Calculations on InAl3As4 [P3m1] with DFT (PBEsol) yield an atomic volume of 24.2 Å3/atom.